Calculated properties

| Compound | System | Functional | Remark | Bader charge on the kicked Si atom before the kick [e] | Mean Bader charge on the bonded Si neighbors before the kick [e] |
|---|---|---|---|---|---|
| Cl-passivated 2×1 Si(100) surface with each dimer atom capped by a single Cl | recoil ejection of SiCl from the surface, kick 50° from the outward normal at a random open azimuth to the group SiCl as a whole, which has 3 Si-Si bonds to the surface and whose Si lies 1.94 Å below the highest atom, 1.18 nm² cell at 0 K | r²SCAN | Bader's method divides the host's own bonds unreliably | 0.67 | 0.28 |